crystal	case	theory	remark	result
gas-phase abstraction Cu(P(CH3)3)(acac) + OH → Cu(P(CH2)(CH3)2)(acac) + H2O	acac: acetylacetonate	ωB97X-D3(BJ)	-	reaction entropy change ΔS at 298 K and a pressure of 1 bar 2.0 J/(mol K); ΔZPE of reaction -0.1 kJ mol⁻¹
gas-phase reaction CuCp(PMe3) → CuCp + PMe3	-	PBE0-D3(BJ)	this method missed its lab check	molar reaction entropy Δ_rS_m at 298 K and 1 bar 144 J/(mol K)
gas-phase formation of Co(SiCl3)(CO)3 and SiCl3CH2CHCH2 from Co(CH2CHCH2)(CO)3 and Si2Cl6 by silylation	-	ωB97X-D3(BJ)	an atom bridges the metal and another atom in the product	reaction entropy change ΔS at 298 K and a pressure of 1 bar 29.1 J/(mol K); ΔZPE of reaction -2.1 kJ mol⁻¹
gas-phase ligand exchange CuCl + Si(CH3)3(N(CH3)2) → Cu(N(CH3)2) + SiCl(CH3)3	-	ωB97X-D3(BJ)	-	reaction entropy change ΔS at 298 K and a pressure of 1 bar 10.1 J/(mol K); ΔZPE of reaction -3.0 kJ mol⁻¹